Calculated properties

We ran r²SCAN on TaZrN2 (P-62m) and found that its volume per atom is 11.5 Å^3/atom.
When CdZnAl4O8 (R3m) is calculated with PET-MAD-S 1.6 (machine-learned potential), the elastic stiffness c44 is 57.80 GPa, the Poisson's ratio (Hill) is 0.329, the vL (polycrystal) is 7.711 km s⁻¹, the aggregate shear-wave velocity VS is 3.896 km s⁻¹ and the θD^el is 602.1 K.
When AuCu2Zn (I4/mmm) is calculated with r²SCAN, the average DOS within approximately ±0.2 eV of the Fermi level is 0.272 states/eV per atom, the Fermi-surface average of vF is 12.19 10⁵ m/s, the orientationally averaged unscreened plasma frequency is 8.851 eV, the ωp (basal plane) is 8.735 eV, the ħω_p,c is 9.080 eV and the mean ρ0 × λ over crystal directions is 7.769 10⁻¹⁶ Ω m².
We ran r²SCAN on AgMgRhH6 (F-43m) and found that its minimum optical phonon frequency ω_min at the Γ point (imaginary modes negative) is -356.7 1/cm, its average ε∞ is 5.425, its zero-frequency electronic refractive index (directional average) is 2.329 and its ne − no is 0.000.
When Mg3BN3 (P4/mmm) is calculated with HSE06, the calculated Eg^dir is 1.498 eV.
When Zr3HfCN3 (Amm2) is calculated with PBEsol, the θD^el is 638.6 K.
We ran PBEsol on MgHf3As4 (Pm-3m) and found that its bulk modulus is 117 GPa.
We ran r²SCAN on K2PbSSe (P21/m) and found that its average ε∞ is 4.452 and its zero-frequency electronic refractive index (directional average) is 2.110.
When Na3HF2 (Immm) is calculated with GW (G₀W₀@r2SCAN), the calculated Eg^dir is 9.310 eV.
We ran PBEsol on Nb6Mn4AgPd (I4/mmm) and found that its vL (polycrystal) is 5.757 km s⁻¹, its aggregate shear-wave velocity VS is 2.857 km s⁻¹ and its θD^el is 388.2 K.
We ran rSCAN on FeGaGe (F-43m) (remark: doubtful: a missing or small moment may come from starting with too little spin, or none) and found that its E_f is 0.24 eV per atom.
When Pd3Au (Cmmm) is calculated with PBEsol, the electron-phonon coupling constant λ is 0.253 and the electron mean free path λ (300 K) is 10.15 nm.